With PET-OMat-S (machine-learned potential), we obtain for InO₆V₂ (C2/m, no. 12) (+0.75% biaxial strain in the (001) plane) an atomic volume of 12 Å³/atom.
Calculations on Cd₃Cu₄Rh (I4/mmm, no. 139) with HISS yield an atomic volume of 15 Å³/atom.
Calculations on Al₂GeS (I-42d, no. 122) (at 6 GPa) with HSE06 yield an atomic volume of 20 Å³/atom.
With PBEsol, we obtain for C₄FeN₆ (P4₂/mnm, no. 136) an atomic volume of 13 Å³/atom.
With PET-OMat-S (machine-learned potential), we obtain for MoO₈Ta₂ (Cmm2, no. 35) (at 15 GPa) an atomic volume of 13 Å³/atom.
Calculations on HfSe3 (P21/m) with rev-vdW-DF2 yield an atomic volume of 23 Å³/atom.
Calculations on MgLi2GeSe4 (I-42m) with N12 yield an atomic volume of 24 Å³/atom.
With r2SCAN, we obtain for Cd₂Hg₈S₅SeTe₄ (Cm, no. 8) an atomic volume of 28 Å³/atom.